Simulation summary

formula & symmetry & method & result & measured \\
\hline
PtBiI & Cmcm & r2SCAN+rVV10 & density 10.32 g/cm³; cohesive energy 3.51 eV/atom; states at Fermi level 0.371 per eV per atom & - \\
K3PtH6 & P-3m1 & r2SCAN meta-GGA & density 2.53 g/cm³; energy above competing phases 36 meV/atom; cohesive energy 2.64 eV/atom; states at Fermi level 0.12 per eV per atom & - \\
3R-tantalum carbosulfide & - & r2SCAN+rVV10 & density 9.12 g/cm³; energy above competing phases -41 meV/atom; cohesive energy 7.15 eV/atom; states at Fermi level 0.28 per eV per atom & - \\
CuAc$_{2}$RbSe$_{4}$ & Cmcm & r2SCAN meta-GGA & density 5.98 g/cm³; energy above competing phases 11 meV/atom; cohesive energy 4.55 eV/atom & - \\
Sn$_{2}$Sr & P6$_{3}$mc & r2SCAN meta-GGA & density 5.31 g/cm³; energy above competing phases -45 meV/atom; cohesive energy 3.38 eV/atom; states at Fermi level 0.07 per eV per atom & - \\
platinum digermanide & Pa$\bar{3}$ & DFT (PBE) & density 9.84 g/cm³; energy above competing phases 81 meV/atom; cohesive energy 4.60 eV/atom; states at Fermi level 0.52 per eV per atom & - \\
TaSnSe$_{2}$ & P$\bar{6}$m2 & r2SCAN meta-GGA & density 8.04 g/cm³; energy above competing phases 28 meV/atom; cohesive energy 4.75 eV/atom; states at Fermi level 0.31 per eV per atom & - \\
Rb3AlCl6 & Fm-3m & r2SCAN+rVV10 & density 2.73 g/cm³; energy above competing phases 50 meV/atom; cohesive energy 3.54 eV/atom & - \\
tetragonal InTe & I4/mcm & r2SCAN+rVV10 & density 6.28 g/cm³; energy above competing phases 67 meV/atom; cohesive energy 2.95 eV/atom & density = 6.29 g/cm³ (tetragonal) \\
caesium tetrachloroaluminate & I4$_{1}$/a & r2SCAN+rVV10 & density 2.57 g/cm³; energy above competing phases 28 meV/atom; cohesive energy 3.74 eV/atom & - \\
stannous iodide & P$\bar{3}$m1 & optB86b-vdW & density 5.09 g/cm³; energy above competing phases -254 meV/atom & SnI2 (monoclinic, C2/m): density = 5285 kg/m³ (298 K) \\
CrCo$_{2}$LiO$_{4}$ & Cmmm & r2SCAN+U & density 5.37 g/cm³; energy above competing phases 8 meV/atom & - \\